{"formula": "mercury zinc nickel fluoride HgZnNiF6", "sg": "P-31c", "xc": "r²SCAN+U", "Weiss temperature [K]": -1.9}
{"formula": "cesium rubidium vanadium chloride CsRb2VCl6", "sg": "P21/m", "xc": "r²SCAN+U+rVV10", "mean atoms-in-molecules (AIM) charge on Cs [e]": 0.88, "mean atoms-in-molecules (AIM) charge on Rb [e]": 0.88, "mean atoms-in-molecules (AIM) charge on V [e]": 1.80, "mean atoms-in-molecules (AIM) charge on Cl [e]": -0.74}